crystal & space group & case & method & remark & result \\
\hline
CaCd2P2 & P-3m1 & +1.6% uniaxial strain along [11-20] & DFT-PBEsol & - & ΔE vs. the undeformed cell 1.665 meV/atom; axial stress under uniaxial loading (tensile positive) 1.670 GPa \\
spinel Lu2CdSe4 & - & +1% (110) biaxial strain & PET-OMat-S (machine-learned potential) & - & ΔE vs. the undeformed cell 1.538 meV/atom; mean in-plane normal stress in the tension-positive convention 0.873 GPa \\
cubic silver(I) oxide & Pn-3m & -0.8% (001) biaxial strain & PET-OMAD-S+D3(BJ) (machine-learned potential) & - & ΔE vs. the undeformed cell -0.213 meV/atom; mean in-plane normal stress in the tension-positive convention 0.228 GPa \\
PdAg2ZnAl4 & Amm2 & +1.6% (010) biaxial strain, out-of-plane dimension fixed & DFT-PBEsol & doubtful & ΔE vs. the undeformed cell 5.923 meV/atom \\
cubic LaAlO3 & Pm-3m & +2% biaxial strain in the (001) plane & DFT-PBE & - & ΔE vs. the undeformed cell 9.140 meV/atom; mean in-plane normal stress in the tension-positive convention 6.567 GPa \\
Zn2Hg2Se3Te & Pm & +2.4% [100] uniaxial strain, lateral dimensions fixed & DFT-r2SCAN & - & ΔE vs. the undeformed cell 4.821 meV/atom; axial stress under uniaxial loading (tensile positive) 2.316 GPa \\
Li6S2HI & C2 & +1.5% biaxial strain in the (001) plane & MACE-MPA-0 (machine-learned potential) & - & ΔE vs. the undeformed cell 1.307 meV/atom; mean in-plane normal stress in the tension-positive convention 0.751 GPa \\
GeBi4Te7 & P-3m1 & +2% (0001) biaxial strain & rev-vdW-DF2 & - & ΔE vs. the undeformed cell 5.023 meV/atom; mean in-plane normal stress in the tension-positive convention 1.208 GPa \\
Al4P2AsSb & Pmm2 & ε_[010] = -2%, uniaxial & SevenNet-l3i5 (machine-learned potential) & - & ΔE vs. the undeformed cell 2.604 meV/atom; axial stress under uniaxial loading (tensile positive) -1.755 GPa \\
3C-aluminum nitride & - & +2.25% (111) biaxial strain, out-of-plane dimension fixed & MEAM (force field) & - & ΔE vs. the undeformed cell 16.66 meV/atom; mean in-plane normal stress in the tension-positive convention 10.79 GPa \\
InAlPSb & Pmm2 & -3% uniaxial strain along [001], other dimensions held & DFT (LDA) & - & ΔE vs. the undeformed cell 6.618 meV/atom; axial stress under uniaxial loading (tensile positive) -2.738 GPa \\
MgZn2Te3 & P3m1 & +0.8% biaxial strain in the (11-20) plane & DFT-r2SCAN & - & ΔE vs. the undeformed cell 0.886 meV/atom; mean in-plane normal stress in the tension-positive convention 0.659 GPa \\
BaSrTi2O6 & Amm2 & +3% biaxial strain in the (001) plane & PET-MAD-S 1.6 (machine-learned potential) & - & ΔE vs. the undeformed cell 19.83 meV/atom; mean in-plane normal stress in the tension-positive convention 8.274 GPa \\
Ba3BPO7 & P6_3mc & ε_[0001] = +0.75%, uniaxial & DFT-PBE & - & ΔE vs. the undeformed cell 0.269 meV/atom; axial stress under uniaxial loading (tensile positive) 0.696 GPa \\
ZrTiSn2S8 & - & atomically thin sheet, isotropic in-plane strain of -1.5% & DFT (LDA) & - & ΔE vs. the undeformed cell 4.980 meV/atom; mean normal membrane stress (tension positive) -1.507 N/m \\
Na3ClI2 & P-3m1 & +3% (0001) biaxial strain & PBE+D3 & - & ΔE vs. the undeformed cell 4.870 meV/atom; mean in-plane normal stress in the tension-positive convention 0.893 GPa \\
indium oxyfluoride & Fddd & sheared by +4.5% between the [100] and [010] axes & DFT-PBEsol & - & ΔE vs. the undeformed cell 5.728 meV/atom; tangential stress 3.236 GPa \\
Al6Ga2P7N & Cm & +4.5% shear strain between [001] and [010] & DFT-PBE & - & ΔE vs. the undeformed cell 5.059 meV/atom; tangential stress 1.860 GPa \\
Hf3ZrO8 & P-42m & -1% uniaxial strain along [001] & DFT-PBEsol & - & ΔE vs. the undeformed cell 1.070 meV/atom; axial stress under uniaxial loading (tensile positive) -3.193 GPa \\
HfZrNi2Al2 & Amm2 & -1% biaxial strain in the (001) plane & PET-OMat-S (machine-learned potential) & - & ΔE vs. the undeformed cell 2.140 meV/atom; mean in-plane normal stress in the tension-positive convention -2.241 GPa \\
CoAgCu2 & Pmm2 & -0.8% uniaxial strain along [001] & PET-OMat-S (machine-learned potential) & - & ΔE vs. the undeformed cell 0.299 meV/atom; axial stress under uniaxial loading (tensile positive) -0.882 GPa \\
Ti2CoCu & P4/mmm & +4.5% shear strain between [100] and [001] & EAM (force field) & - & ΔE vs. the undeformed cell 8.041 meV/atom; tangential stress 3.953 GPa \\
Ba2TiSnO6 & P4/mmm & ε_[100] = +0.75%, uniaxial & DFT-PBEsol & - & ΔE vs. the undeformed cell 0.502 meV/atom; axial stress under uniaxial loading (tensile positive) 1.770 GPa \\
Ga5As3Sb2 & Cm & -1.2% (001) biaxial strain & MACE-MPA-0 (machine-learned potential) & - & ΔE vs. the undeformed cell 2.018 meV/atom; mean in-plane normal stress in the tension-positive convention -1.056 GPa \\